DFT results

With DFT-r2SCAN, we obtain for CeRu2Zn5 (Immm) an E$_{form}$ of -0.2 eV per atom.

With DFT-r2SCAN, we obtain for RbXeF$_{5}$ (Cm) an E$_{form}$ of -1.4 eV per atom.

Calculations on CoFeF6 (R-3) with DFT-HSE06 yield an E$_{form}$ of -2.5 eV per atom.

With DFT-PBE, we obtain for Li$_{3}$RuO$_{4}$ (P2/c) an E$_{form}$ of -1.6 eV per atom.

Calculations on MgAgPb (F$\bar{4}$3m) with DFT-r2SCAN yield an E$_{form}$ of -0.1 eV per atom.

With DFT-r2SCAN, we obtain for arsenopyrite-type RuSbTe an E$_{form}$ of -0.4 eV per atom.

Calculations on Cu$_{3}$Mn$_{2}$Cl$_{10}$ (C2/m) with DFT-r2SCAN yield an E$_{form}$ of -1.0 eV per atom.

Calculations on Mg$_{3}$Ir$_{2}$Ga$_{3}$ (P$\bar{6}$m2) with DFT-PBE yield an E$_{form}$ of -0.4 eV per atom.

With DFT-r2SCAN, we obtain for LuBe$_{2}$ (Fd$\bar{3}$m) an E$_{form}$ of 0.0 eV per atom.

Calculations on LiMnCrCl6 (R3) with DFT-PBE yield an E$_{form}$ of -1.3 eV per atom.

With DFT-r2SCAN, we obtain for CaGeN$_{2}$ (R$\bar{3}$m) an E$_{form}$ of -0.5 eV per atom.

Calculations on CrVF$_{5}$ (C2/c) with r²SCAN+U yield an E$_{form}$ of -3.0 eV per atom.